Simulation summary

According to r²SCAN, Ni6ZnGe (P-6m2) has a magnetic moment of 0.22 Bohr magnetons per atom. At the r²SCAN level, Ru₃CuGa₄ (R3̄m) (P = 8 GPa) shows a cell length a of 4.188 Å, a c of 20.43 Å, a density of 10.37 g/cm³, a mean nearest-neighbour distance of 2.521 Å, a minimum distance from Ga to its nearest neighbors of 2.495 Å and a distance from Ga to its farthest first-shell neighbor of 2.949 Å. At the r2SCAN+SOC level, Ca₅PdAg₄ (P4/mmm) shows an enthalpy of formation of -0.36 eV/atom. At the WC level, Ti₂BiAs (R3̄m) (at the lattice parameters of Zr₂BiAs) shows an electronic density of states near the Fermi level (within about 0.2 eV) of 0.839 states/eV per atom and an average electron speed at the Fermi level of 2.217 10⁵ m/s. According to r2SCAN+D3(BJ), C₆H₃F₅O₃Se (P1̄) (P = 0.5 GPa) (remark: without LO-TO splitting) has a highest optical phonon frequency at Γ of 3398 1/cm. At the vdW-DF3-opt2 level, Ge₃SeTe₂ (P3m1) shows a hole conductivity effective mass (directional harmonic mean) of 0.204 m_0. According to GGA-PBEsol, Cd₃SnS₃Te (Amm2) has an enthalpy of formation of -0.40 eV/atom. At the HSE level, GaSiGe₂C₃N (Pm) shows a cell length a of 5.205 Å, a b-axis length of 3.173 Å, a c of 5.488 Å, a density of 5.369 g/cm³, a mean nearest-neighbour distance of 1.910 Å and a lattice parameter β (conventional cell) of 90.18 deg. According to BEEF-vdW, CoAl₂ (Fddd) (at the lattice parameters of CoCd₂) has an electronic density of states near the Fermi level (within about 0.4 eV) of 0.818 states/eV per atom, a DOS spin polarization near EF of -38.57 % and a max. atomic spin moment ms of 0.561 μB. According to r²SCAN, ordered Cd₀.₅Zn₀.₅Se (P4/mmm) has an electronic density of states near the Fermi level (within about 0.2 eV) of 0.262 states/eV per atom and an average electron speed at the Fermi level of 3.474 10⁵ m/s. According to r²SCAN, BiSeO (I4/mmm) has a conduction-band effective mass of 0.28 m_0. At the MGGAC level, Mg₃Cd₂ZnSe₆ (P3m1) shows a conduction-band effective mass of 0.23 m_0. At the DFT-LDA level, Sc3Sn3Si2 (P-62m) (+5.4% shear strain between [1-100] and [11-20]) shows an electronic density of states near the Fermi level (within about 0.2 eV) of 0.496 states/eV per atom. At the SevenNet-0 (machine-learned potential) level, CsH₃Zn₂S₂O₁₀ (C2/m) shows a compression modulus of 25 GPa. According to HSE, CaAg₂GeS₄ (I4̄2m) (uniaxially strained by -0.5% along [001]) has a cell length a of 7.002 Å, a c of 7.137 Å, a density of 4.334 g/cm³, a mean nearest-neighbour distance of 2.398 Å, a minimum distance from S to its nearest neighbors of 2.211 Å and a distance from S to its farthest first-shell neighbor of 2.211 Å. At the SevenNet-l3i5 (machine-learned potential) level, InHfZr₂N₄ (P2/m) shows a compression modulus of 216 GPa.